Within HSE06, C<sub>O</sub>-F<sub>O</sub> in α-quartz O<sub>2</sub>Si (P3<sub>2</sub>21, No. 154) (net magnetization 0 μB (q = +1), 1 μB (q = 0)) (remark: such energies were too low in their lab check) is found to have a vertical emission energy if radiative (electron capture at charge +1) of 5.08 eV, a vertical photoionization energy (electron release from charge 0) of 7.42 eV, a vertical emission energy if radiative (hole capture at charge 0) of 0.40 eV and a vertical photoionization energy (hole release from charge +1) of 2.74 eV.
Within DD-r²SCAN, Ti on Ga's site in zinc-blende GaSb (F-43m) (net spin 1 μB at charge 0 and 2 μB at charge -1) (remark: such values missed their lab check) is found to have a vertical emission energy if radiative (electron capture at charge 0) of 0.18 eV, a vertical photoionization energy (electron release from charge -1) of 0.28 eV, a vertical emission energy if radiative (hole capture at charge -1) of 0.42 eV and a vertical photoionization energy (hole release from charge 0) of 0.52 eV.
Within HSE06, Li<sub>Zn</sub>-Si<sub>Ga</sub> in InGaZnO<sub>4</sub> (indium gallium zinc oxide) (P2/m, No. 10) (ordered-cation model, N↑ − N↓ equivalent to 1 μB at q = +1 and 0 μB at q = 0) (remark: such energies were too low in their lab check) is found to have a vertical emission energy if radiative (electron capture at charge +1) of 1.18 eV and a vertical photoionization energy (hole release from charge +1) of 1.84 eV.
Pt<sub>C</sub> in diamond (C) (overall spin moment 0 μB when the defect charge is 0, 1 μB when it is -1, metastable arrangement when it is -1) was studied in HISS (remark: the spin is unsure; such values missed their lab check), where its vertical emission energy if radiative (electron capture at charge 0) equals 1.49 eV, its vertical photoionization energy (electron release from charge -1) equals 1.82 eV, its vertical emission energy if radiative (hole capture at charge -1) equals 4.20 eV and its vertical photoionization energy (hole release from charge 0) equals 4.52 eV.